Computed values

Q: What does r2SCAN with HSE06 band edges give for TaRh3 on InP(001) (remark: this method failed its lab check)?
A: The electron barrier is 0.51 eV and the hole barrier is 0.83 eV.

Q: What does r2SCAN with hybrid band edges give for the amorphous SixHf1−xO2 (x = 0.7)/Si insulator-semiconductor interface (remark: a learned potential made the glass; this method failed its lab check)?
A: The electron barrier is 2.41 eV and the hole barrier is 4.919 eV.

Task: estimate the r2SCAN+rVV10 with HSE06 band edges result for the MAX-phase Zr2InN(0001)/cubic Si(111) interface (remark: this method failed a lab check: a barrier's change between two metals on one substrate).
Answer: electron barrier 0.35 eV and hole barrier 0.76 eV

Task: estimate the r2SCAN with HSE06 band edges result for TiH2/c-BN(001) (remark: this method failed its lab check).
Answer: electron barrier 2.80 eV and hole barrier 2.98 eV

Q: What does r2SCAN+rVV10 with HSE06 band edges give for the tetragonal Zr5Te4(110)/rhombohedral InGaZnO4(11-20) interface (remark: this method failed a lab check: a barrier's change between two metals on one substrate)?
A: The electron barrier is -0.17 eV and the hole barrier is 3.16 eV.

Q: What does r2SCAN with HSE06 band edges give for ScGa/ZnO(10-10) (remark: this method failed its lab check)?
A: The electron barrier is -0.45 eV and the hole barrier is 2.95 eV.

Q: What does r2SCAN with HSE06 band edges give for PtGe/ZnTe(001) (remark: this method failed a lab check: a barrier's change between two contacts on one III–V crystal; this method failed a lab check: a barrier's change between two nitrides or other such compounds on Si or Ge)?
A: The electron barrier is 1.20 eV and the hole barrier is 0.76 eV.

Task: estimate the r2SCAN+rVV10 with HSE06 band edges result for the L12 NbIr3(111)/SnSe(100) [Pnma] interface (remark: this method failed a lab check: a barrier's change between two metals on one substrate).
Answer: electron barrier 0.22 eV and hole barrier 0.76 eV

Task: estimate the r2SCAN with HSE06 band edges result for Li on c-BN(001) (remark: this method failed its lab check).
Answer: electron barrier 2.99 eV and hole barrier 2.79 eV

Q: What does r2SCAN+rVV10 with HSE06 band edges give for I-4 Ti3Ge(110) on F-43m SiC(110) (remark: this method failed a lab check: a barrier's change between two metals on one substrate)?
A: The electron barrier is 0.51 eV and the hole barrier is 1.72 eV.

Q: What does r2SCAN with HSE06 band edges give for W5Si3/AlGaN2(10-10) (remark: this method failed its lab check)?
A: The electron barrier is 1.31 eV and the hole barrier is 2.87 eV.

Task: estimate the r2SCAN+rVV10 with HSE06 band edges result for the α-W(111)/monoclinic PbTi3O7(001) interface (remark: this method failed a lab check: a barrier's change between two metals on one substrate).
Answer: electron barrier 0.54 eV and hole barrier 2.75 eV

Task: estimate the r2SCAN+rVV10 with HSE06 band edges result for single-layer α-In2Se3 (octahedral In down)/NiAl(110) (remark: the sheet didn't stay whole; this method failed a lab check: a barrier's change between two contacts, against spectra).
Answer: electron barrier -0.136 eV and hole barrier 1.674 eV

Task: estimate the r2SCAN with hybrid band edges result for amorphous Hf0.8Al0.2O1.9 on 4H-SiC (remark: a learned potential made the glass; this method failed a lab check: barrier for electrons).
Answer: electron barrier 1.082 eV

Q: What does r2SCAN with HSE06 band edges give for TiIr/4H-SiC(000-1) (remark: this method failed its lab check)?
A: The electron barrier is 1.20 eV and the hole barrier is 1.94 eV.

Q: What does r2SCAN with HSE06 band edges give for YPt3/AlGaAs2(110) (remark: this method failed its lab check)?
A: The electron barrier is 1.04 eV and the hole barrier is 0.69 eV.

Task: estimate the r2SCAN with HSE06 band edges result for MgAg/CdZnTe2(001) (remark: this method failed its lab check).
Answer: electron barrier 0.29 eV and hole barrier 1.19 eV

Q: What does r2SCAN with HSE06 band edges give for ErGa2/6H-SiC(0001) (remark: this method failed its lab check; 4f levels left out)?
A: The electron barrier is 1.08 eV and the hole barrier is 1.83 eV.

Q: What does r2SCAN+rVV10 with HSE06 band edges give for the rhombohedral Ni3S2(10-11)/tetragonal PdS(001) interface (remark: this method failed a lab check: a barrier's change between two metals on one substrate)?
A: The electron barrier is -0.01 eV and the hole barrier is 0.89 eV.

Q: What does r2SCAN meta-GGA give for substitutional Co on the Ni site at the NiSi2(111)/Si(111) interface, type B orientation (1.95×10¹⁴ per cm²) (remark: the Fermi level reaches a band edge; an idealized interface; this method failed its lab check)?
A: The electron barrier is 0.74 eV and the hole barrier is 0.04 eV.

Q: What does r2SCAN with HSE06 band edges give for LaSi2 on GaAs(110) (remark: this method failed a lab check: a barrier's change between two contacts on one III–V crystal; this method failed a lab check: a barrier's change between two nitrides or other such compounds on Si or Ge)?
A: The electron barrier is 0.31 eV and the hole barrier is 0.91 eV.

Task: estimate the r2SCAN with HSE06 band edges result for YSi/GaSb(110) (remark: this method failed a lab check: a barrier's change between two contacts on one III–V crystal; this method failed a lab check: a barrier's change between two nitrides or other such compounds on Si or Ge).
Answer: electron barrier 0.26 eV and hole barrier 0.28 eV

Q: What does r2SCAN+rVV10 with HSE06 band edges give for Im-3m Fe(110) on C2221 Y3TaO7(110) (remark: this method failed a lab check: a barrier's change between two metals on one substrate)?
A: The electron barrier is 0.71 eV and the hole barrier is 4.36 eV.

Task: estimate the r2SCAN with HSE06 band edges result for WSi2 on Si(110), with segregated Ag (remark: this method failed its lab check).
Answer: electron barrier 0.57 eV and hole barrier 0.55 eV

Task: estimate the r2SCAN with hybrid band edges result for amorphous Tm0.6Ta0.4O1.9 on GaN (remark: a learned potential made the glass; this method failed a lab check: barrier for electrons; 4f levels left out).
Answer: electron barrier 1.785 eV

Task: estimate the r2SCAN with HSE06 band edges result for Zr5Si3/Si(100), with interfacial Ca (remark: this method failed its lab check).
Answer: electron barrier 0.19 eV and hole barrier 0.93 eV

Q: What does r2SCAN+rVV10 with HSE06 band edges give for the CsCl-type NdZn(110)/monoclinic AlGa3N4(010) [wurtzite (11-20)] interface (remark: this method failed a lab check: a barrier's change between two metals on one substrate; 4f levels left out)?
A: The electron barrier is 1.29 eV and the hole barrier is 2.44 eV.

Task: estimate the HSE06 hybrid DFT result for Sn in place of Si at the interface of Ti5Si3(0001) on Si(111) (1.95×10¹⁴ per cm²) (remark: another sort of site lies lower; a lone dopant may differ; an idealized interface; the same calculation in r2SCAN failed its lab check).
Answer: electron barrier 0.51 eV and hole barrier 0.65 eV

Q: What does r2SCAN with HSE06 band edges give for WGe2/ZnTe(110) (remark: this method failed a lab check: a barrier's change between two contacts on one III–V crystal; this method failed a lab check: a barrier's change between two nitrides or other such compounds on Si or Ge)?
A: The electron barrier is 1.32 eV and the hole barrier is 0.64 eV.

Q: What does r2SCAN with HSE06 band edges give for CoSi/Si(111), with interfacial H (remark: this method failed its lab check)?
A: The electron barrier is 0.55 eV and the hole barrier is 0.57 eV.

Q: What does r2SCAN with HSE06 band edges give for ScH2/AlGaSb2(001) (remark: this method failed its lab check)?
A: The electron barrier is 0.31 eV and the hole barrier is 0.54 eV.

Task: estimate the r2SCAN+rVV10 with HSE06 band edges result for the hexagonal TaSi2(0001)/trigonal BaMg2Sb2(0001) interface (remark: this method failed a lab check: a barrier's change between two metals on one substrate).
Answer: electron barrier 0.38 eV and hole barrier 0.78 eV